{"formula": "cubic ordered Mg0.75Cd0.25Te", "sg": "P-43m, #215", "case": "Ta at the Mg position, ordered alloy", "xc": "DD-RSH-CAM", "most positive stable charge state [e]": 3, "lowest stable charge state q [e]": -1}
{"formula": "CuAl", "sg": "C2/m", "case": "interstitial F next to a vacancy of Cu, vacancy on the 4i Cu site whose nearest neighbor is Al at 2.49 Å, cell with β = 125°", "xc": "PBEsol + defect scattering theory", "remark": "not checked against measurements", "Tr(Δρ0)/(3c) (c → 0) [μΩ cm per at.%]": 11.7}